{"formula": "an O vacancy with added F near the interface of amorphous La2O3 on amorphous SiO2", "case": "0.5 Å into the amorphous La2O3 from interface 1", "xc": "DFT-HSE06", "remark": "one site in one model", "net spin moment (charge state -1) [μB]": 0.00, "length of the F atom's shortest bond, to La (charge state -1) [Å]": 2.427, "intrinsic atomic orbital (IAO) charge of the F atom (charge state -1) [e]": -0.47}
{"formula": "β-Ga2O3", "sg": "C2/m", "case": "Li on Ga's site next to Si on Ga's site, charge 0, spin 1/2, on the Ga site with 4 O at a mean 1.84 Å and the Ga site with 4 O at a mean 1.84 Å, about C1 symmetry", "xc": "r2SCAN on HSE06 geometries", "net spin on all the Ga atoms [electrons]": -0.02, "net spin on all the Li atoms [electrons]": -0.01, "net spin on all the O atoms [electrons]": 1.03, "net spin on all the Si atoms [electrons]": 0.00}
{"formula": "a-Al₂O₃ with F coverage of 7.2 nm⁻²", "case": "surface F atom (bonded to Al; accepting an H bond from O; 0.3 Å above the adsorbate-free surface's top heavy atom) beside intact adsorbed H2O2, surface coverage 0.90 nm⁻²", "xc": "r2SCAN on r2SCAN+rVV10 geometries", "remark": "one small patch, and a learned potential made the glass; the surface is metastable, as it has a lower form; a bond of the surface opens", "Bader charge of F (ground state) [e]": -0.85, "Bader charge of F (with the core hole, counting its charge) [e]": -0.01}
{"formula": "amorphous In-Zn oxide (In:Zn = 1:2)", "case": "O atom (bonded to 2 In and 2 Zn at 1.93 to 2.26 Å), defect-free, quenched sample 5", "xc": "LAK on r2SCAN geometries", "remark": "such values missed their lab check; a learned potential made the glass", "quadrupole coupling C_Q of ¹⁷O [MHz]": 2.50}
{"formula": "interstitial H near the interface of HfO2 on In-terminated InP(001)", "case": "6.2 Å into the InP from interface 2, the lower cation-terminated (001) face of InP against HfO2, bonded to 1 P at charge +1, bonded to 1 In at charge -1", "xc": "HISS", "remark": "one site in one model; a metastable level in HSE06; its depth differs with its charge; the same calculation in HSE06 missed its lab check", "transition level above valence band of InP (0/-1) [eV]": 1.13}
{"formula": "dicobalt hexacarbonyl tert-butylacetylene adsorbed on clean Rh(111)", "case": "molecular adsorption, coverage 1.01 nm⁻²", "xc": "r2SCAN+rVV10", "remark": "this method missed its lab check; partly dissociated, with a bond stretched by over 18%; at best metastable, as a reacted form is lower in r2SCAN+rVV10", "adsorption energy (negative if bound) [eV]": -6.64}
{"formula": "MoS2", "case": "recoiling S atom, 2H polytype, bonded to 3 Mo, 150-atom cell at 0 K, at r2SCAN+rVV10's lattice, kicked about 3° off the line of one of its bonds, towards that neighbour, 3° from pointing at a bonded neighbour, 47° from the c axis, on a line that passes 0.1 Å from the Mo atom 2.4 Å ahead, one trajectory after a recoil of 24.8 eV", "xc": "r2SCAN molecular dynamics", "number of vacant Mo sites left": 0.00, "number of vacant S sites left": 1, "number of atoms left out of place (interstitial, shifted or on another element's site)": 1, "number of atoms that took a like atom's site": 0.00, "final distance of the struck atom from its site [Å]": 5.6}
{"formula": "initially clean ZrN(100) after adsorption of 7.2 H atoms per nm²", "case": "reaction 1/2 H2(g) → H(surface), surface area of 0.84 nm² per cell", "xc": "RPBE//r2SCAN+rVV10", "remark": "not checked against measurements; a rebuilt layer, which a real surface needn't reach", "mean reaction energy (from zero up to this coverage) [eV]": 0.14, "mean reaction energy (from 4.8 per nm² up to this coverage) [eV]": 0.17}
{"formula": "substitutional In on the As site near the In-terminated InAs(001) surface covered with HfO₂", "case": "depth 8.2 Å into InAs from interface 1 (top cation-terminated InAs(001)/HfO₂ interface), bonded to 4 In", "xc": "DFT-r2SCAN", "remark": "one site in one model; one charge is only metastable; includes a wider rearrangement of the stack; not converged with the cell's size; the same calculation in HSE06 missed its lab check", "transition level above valence band of InAs (+3/+2) [eV]": -0.44}
{"formula": "diamond cubic Si", "case": "bismuth-vacancy complex (Bi_{Si}–V_{Si}), most stable geometry for each charge state", "xc": "DFT-r2SCAN", "remark": "the spin is unsure", "lowest principal value of the elastic dipole (positive if it expands the crystal) (charge 0) [eV]": -2.1, "middle principal value of the elastic dipole (positive if it expands the crystal) (charge 0) [eV]": 1.6, "highest principal value of the elastic dipole (positive if it expands the crystal) (charge 0) [eV]": 3.5}
{"formula": "bare Cu(111)", "case": "F atom (bonded to Sn, and to 2 Cu of the surface) of intact adsorbed SnF4, coverage 1.14 per nm²", "xc": "PBEsol ΔSCF on r2SCAN+rVV10 geometries", "remark": "not checked against measurements; partly dissociated, with a bond stretched by over 18%", "core-level F 1s binding-energy shift (relative to F bonded to Sn in gaseous SnF4, after adding the adsorbate-free surface's work function) [eV]": -4.35}
{"formula": "(Nb, N) co-substituted perovskite BaZrO₃ (1 Nb on Zr sites and 1 N on O sites per 8 formula units)", "case": "most favorable arrangement found, cell and ions relaxed, space group P4, referred to pseudo-cubic axes a ≤ b ≤ c", "xc": "DFT (LDA)", "remark": "not checked against measurements; includes local shifts around the defects", "mean polar displacement of Zr along a [Å]": 0.000, "mean polar displacement of Zr along b [Å]": 0.000, "mean polar displacement of Zr along c [Å]": 0.022, "ionic polarization from formal charges [μC/cm²]": 5.3}
{"formula": "ZrF₄ (amorphous)", "case": "ligand transfer F* + Si(CH3)4 → CH3* + SiF(CH3)3, which hands CH3 to a top Zr atom (originally bonded to 6 F), surface area of 1.39 nm² per cell", "xc": "HSE06-D3(BJ)//r2SCAN+rVV10", "remark": "not checked against measurements; one site of one small amorphous model", "adsorption energy before reaction (negative if bound) [eV]": -0.55, "reaction energy (from the separated reactants to the separated products) [eV]": 0.79, "reaction energy (from the separated reactants to the adsorbed products, before desorption) [eV]": -0.14, "desorption energy of the gaseous product [eV]": 0.92}
{"formula": "rutile TiO₂", "case": "scandium substitutional on titanium (Sc_{Ti}), charge -1, atom: Ti with 6 O at 1.90 to 2.00 Å, 3.0 Å from the defect", "xc": "r2SCAN ΔSCF", "remark": "such values missed their lab check, which had only other elements", "core-level Ti 2p binding-energy shift (relative to the perfect crystal) [eV]": -0.15, "initial-state part of the Ti 2p shift (relative to the perfect crystal) [eV]": -0.19, "final-state (screening) part of the Ti 2p shift (relative to the perfect crystal) [eV]": 0.04}
{"formula": "gas-phase dissociative ionization e⁻ + TiCl4(NCMe) → TiCl3(NCMe) + Cl⁺ + 2 e⁻", "case": "NCMe: acetonitrile", "xc": "CCSD(T)//ωB97X-D3(BJ)", "remark": "not checked against measurements; a large triples correction", "thermochemical threshold energy at 0 K [eV]": 16.13}
{"formula": "hydroxylated α-cristobalite SiO₂(101) (single silanols, 4.9 OH/nm²)", "case": "band of the antisymmetric Mo-Cl stretch of Cl bonded to Mo (the lower in wavenumber of 2 such; one mode per cell) at the reacting site before the step O-MoCl4* + AlEt3 → O-MoEtCl3* + AlEt2Cl (earlier: MoCl5 binds at O-H and loses Cl as HCl), in-plane cell area of 1.6 nm²", "xc": "r2SCAN+rVV10", "remark": "not checked against measurements; less sure, as it couples to atoms that were held", "infrared intensity (per cell, field normal to the surface) [km/mol]": 6.4}
{"formula": "Na on Ir's site in amorphous Ir45Ta55", "case": "mean over sites", "xc": "PBEsol on r2SCAN geometries", "remark": "not checked against measurements; a learned potential made the glass; only 2 sites gave a value", "substitution energy (against bulk Na and bulk Ir) [eV]": 3.45}
{"formula": "amorphous indium gallium zinc oxide with an atomic ratio of In:Ga:Zn = 10:1:1", "case": "In atom (bonded to 5 O; 3.40 Å from the defect) at an O vacancy with one H 2.6 Å away (charge -1; as H on metal; the missing O was bonded to 3 In; the metals nearest to the vacant site are In at 1.9 Å, In at 2.2 Å, In at 2.3 Å, In at 2.9 Å and Zn at 3.2 Å)", "xc": "DFT-r2SCAN", "remark": "not checked against measurements; a learned potential made the glass; it may ionize in a larger cell; metals trap two of the electrons, and in HSE06 such forms are almost never as stable as charge +1; without the cell's charged background, about 0.2 eV higher per unit of positive charge; with the core hole its sign may differ", "initial-state In 1s binding-energy shift (relative to its element's mean in the defect-free film) [eV]": 0.22, "initial-state In 1s binding-energy shift (relative to the same atom without the defect) [eV]": 0.09}
{"formula": "H₂* dissociation to 2 H* on Mo(321) pre-covered with 6.3 I atoms/nm²", "case": "in-plane cell area 1.11 nm²", "xc": "r2SCAN+rVV10//rev-vdW-DF2", "remark": "the same calculation in rev-vdW-DF2 missed its lab check on clean surfaces' barriers; getting through the layer probably has a higher barrier; the saddle is mainly another motion than the bond's breaking; the top lies below the separated reactants or products", "reverse activation barrier from the separately adsorbed products [eV]": 1.33, "energy of the transition state relative to the gas-phase reactant [eV]": -0.12}
{"formula": "amorphous In-Ga-Zn oxide (In:Ga:Zn = 3:2:1)", "case": "O atom (bonded to 2 Ga and 1 Zn; to 2 Ga and 2 Zn without the defect; 3.31 Å from the defect) at interstitial H (charge +1; as a hydroxyl; nearest metals Zn at 2.4 Å, In at 2.6 Å, Zn at 2.8 Å, Ga at 3.2 Å and Ga at 3.4 Å)", "xc": "LAK on r2SCAN geometries", "remark": "such values missed their lab check; a learned potential made the glass", "quadrupole coupling C_Q of ¹⁷O [MHz]": -4.51}
{"formula": "NbSi₂", "sg": "P6₂22", "case": "scandium diffusion by exchange with a vacancy, at a Nb lattice site with a paired Nb vacancy, rich limits bounded by the pure elements or by spontaneously forming vacancies, no competing compounds included", "xc": "DFT-r2SCAN", "remark": "this method missed its lab check; an upper bound; diffusion in real samples may be far faster", "activation energy of diffusion with equilibrium vacancies (Nb-rich) [eV]": 8.58, "activation energy of diffusion with equilibrium vacancies (Si-rich) [eV]": 6.98}
{"formula": "Si₂H₆(a) → SiH₃SiH₂(a) + H(a) on Si-terminated TaSi₂(10-12) predosed to a coverage of 7.9 Br atoms/nm²", "case": "in-plane cell area 1.53 nm²", "xc": "r2SCAN+rVV10//rev-vdW-DF2", "remark": "the same calculation in rev-vdW-DF2 missed its lab check on clean surfaces' barriers; the layer has a lower arrangement that the search missed; the saddle has no imaginary mode on a rigid slab; the surface itself rearranges; the layer rearranges into a higher form than its reference, and a lower one may exist; may include a further rebuilding of the surface; DFT didn't follow the whole path", "energy of the transition state relative to the gas-phase reactant [eV]": 0.70}
{"formula": "InP", "sg": "F-43m", "case": "P-site Sb at the 90° In-core Shockley partial, Burgers vector 1/6⟨112⟩, line along ⟨110⟩, glide plane (111), core structure: glide set, with the double-period reconstruction, one defect per 16.7 Å of line", "xc": "DFT-r2SCAN", "distance from Sb to its nearest atom (at the core, charge +2) [Å]": 2.80, "Löwdin charge of Sb (at the core, charge +2) [e]": -0.03, "distance of its best site from the core's centre (charge +2) [Å]": 0.3, "excess Voronoi volume of its best site in the clean core (charge +2) [%]": 0.6}
{"formula": "wurtzite GaN", "case": "aluminum-beryllium pair (Al_{Ga}–Beᵢ), q = +2, point group Cs", "xc": "PBEsol at r2SCAN's lattice", "remark": "further local modes may be missing", "mean distance from Be to 3 N neighbours (for the defect's Be) [Å]": 1.684, "mean distance from Al to 2 N neighbours (for the defect's Al) [Å]": 1.853}
{"formula": "amorphous indium gallium zinc oxide with an atomic ratio of In:Ga:Zn = 3:1:1", "case": "O atom (bonded to 2 In and 2 Ga; 3.60 Å from the defect) at an O vacancy with one H 2.2 Å away (charge -1; as H on metal; the missing O was bonded to 2 In and 1 Zn; the metals nearest to the vacant site are In at 1.6 Å, Zn at 1.7 Å, In at 2.4 Å, Ga at 3.3 Å and In at 3.5 Å)", "xc": "DFT-r2SCAN", "remark": "such values missed their lab check; a learned potential made the glass; it may ionize in a larger cell; metals trap two of the electrons, and in HSE06 such forms are almost never as stable as charge +1; the sign means little, as η is near 1", "quadrupole coupling C_Q of ¹⁷O [MHz]": 1.65, "field-gradient asymmetry η": 0.91}
{"formula": "Si–Si bond rupture in aqueous medium with OH⁻ as the etching species (silicon represented by the cluster Si(SiH₃)F₂–SiH₃)", "case": "4 added explicit waters, c(etchant) = 1 mol/L, along the associative path", "xc": "PBE0-D3(BJ)/SMD//B3LYP-D4", "remark": "this method missed its lab check", "Gibbs energy barrier at 25 °C (largest rise from the reactants or any minimum reached first) [kJ/mol]": 42.1, "log10 of the Eyring rate per bond in s⁻¹ (25 °C, 1 mol/L of etchant)": 5.4}
{"formula": "zinc blende GaAs", "case": "silicon-vacancy pair (Si_{As}–V_{Ga}), charge -2, C3v symmetry, atom: the defect's Si, with 3 Ga as neighbours", "xc": "DFT-r2SCAN", "remark": "a nearby empty level may soften the modes too much", "on-site force constant (stiffest axis, with all other atoms held) [eV/Å²]": 11.7, "on-site force constant (middle axis, with all other atoms held) [eV/Å²]": 11.7, "on-site force constant (softest axis, with all other atoms held) [eV/Å²]": 2.29}
{"formula": "O interstitial in amorphous InGaZnO₄ (cooling rate 3 K/ps)", "case": "at a site where it rests at charge 0 as a peroxide ion, with O bonded to Zn at 2.08 Å, Ga at 2.20 Å, Zn at 2.21 Å, and O bonded to Ga at 1.93 Å, In at 2.20 Å", "xc": "DFT-r2SCAN", "remark": "a learned potential made the glass; not checked against measurements, and a related check on crystals missed; a single hole may be bound too weakly; one site in one model; includes a lasting rearrangement of the glass", "transition level below conduction band (-1/-2) [eV]": 1.13, "transition level above valence band (-1/-2) [eV]": 0.22}
{"formula": "OH⁻ attack on a TaO(OH)₂-OTaO(OH)₂ cluster representing Ta₂O₅ with Ta–O bond rupture in aqueous medium", "case": "microsolvated with 1 extra H2O, 1 mol·L⁻¹ etchant, hydrolysis mechanism", "xc": "ωB97M-V/SMD//B3LYP-D4", "remark": "this method missed its lab check; includes the metal's uptake of water; the metal may hold too few waters; with so few waters the separated reactants lie too high, so the etchant seems too reactive; forms with a further bridge, which can be much lower, were left out", "electronic energy of the reactant complex relative to the separated reactants [kJ/mol]": -186.9, "electronic energy of the transition state relative to the separated reactants (Ta-O breaks) [kJ/mol]": -140.7, "electronic energy of the product complex relative to the separated reactants [kJ/mol]": -140.5}
{"formula": "pristine CoSi₂(111) terminated by a complete Si–Co–Si triple layer", "case": "Cl atom (bonded to Si of the surface) of reacted MoOCl4 (split into Cl2MoO (on Co and Si), Cl (on Si) and Cl (on Co and Si)), surface coverage 0.91 nm⁻²", "xc": "r2SCAN+rVV10", "remark": "other products may be lower", "bond length Cl-Si (to the surface) [Å]": 2.08, "height above the adsorbate-free surface's top heavy atom [Å]": 2.6}
{"formula": "monoclinic HfO₂", "sg": "P2₁/c", "case": "scandium-yttrium pair (Sc_{Hf}–Y_{Hf}), charge -1, spin 1/2, about C1 symmetry, nucleus: Sc with 7 O at 2.06 to 2.26 Å, part of the defect, 2.15 Å from the atom with the most spin", "xc": "r2SCAN on HSE06 geometries", "remark": "transition-metal guests' couplings missed their lab check; this charge is never the stable one", "isotropic ⁴⁵Sc hyperfine coupling a [MHz]": -14.5, "axial ⁴⁵Sc hyperfine coupling b (A∥ = a + 2b) [MHz]": 0.36}
{"formula": "gas-phase dissociation ScEt3 → ScEt2 + C2H5", "xc": "r2SCAN-D4//ωB97X-D3(BJ)", "remark": "not checked against measurements", "bond dissociation energy at 0 K [eV]": 2.75}